Computed values

Compound  Case  Method  Remark  Mean H-O ICOHP (added H bonded to 1 O) [eV]  Mean H-O bond order ICOBI (added H bonded to 1 O)
initially bare amorphous Al2O3, after adsorbing 9.9 HCl per nm²  1.11 nm² cell  r2SCAN+rVV10  a rebuilt layer, which a real surface needn't reach; from a provisional projection; one patch of a glass that a learned potential made  -8.85  0.72
HCl/a-HfO2 (coverage 2.5 nm⁻², clean starting surface)  1.20 nm² surface cell  r2SCAN+rVV10  a rebuilt layer, which a real surface needn't reach; from a provisional projection; one patch of a glass that a learned potential made  -9.17  0.77
initially bare wurtzite ZnO(10-10), after adsorbing 0.7 HF per nm²  1.34 nm² cell  r2SCAN+rVV10  from a provisional projection  -9.34  0.80
a rearranged form of amorphous SiO2 with F, after adsorbing 1.4 HF per nm²  1.45 nm² cell  r2SCAN+rVV10  a rebuilt layer, which a real surface needn't reach; from a provisional projection; one patch of a glass that a learned potential made  -9.28  0.79